First-principles data

r²SCAN run on MgGa2SnN4 (space group I-42m), V substituting for Sn, 1 in 4 finished: largest spin moment on one atom = 0.954 μB
r²SCAN run on Ca2ScOsO6 (space group P21/c, no. 14) (remark: not the ground state) finished: largest spin moment on one atom = 1.613 μB
PBEsol run on CsErS2 (space group R-3m, no. 166) finished: largest spin moment on one atom = 2.782 μB
PBEsol run on MnBiS2Cl (space group Pnma), neutral Cl vacancy, 40-atom cell (remark: not the ground state) finished: largest spin moment on one atom = 4.305 μB